Within ωB97X-D3(BJ), gaseous IrBr3 (name: iridium tribromide) is found to have a Ir-Br distance (center to ligand) of 2.313 Å, a smallest Br-Ir-Br angle of 104 degrees and a largest Br-Ir-Br angle of 153 degrees.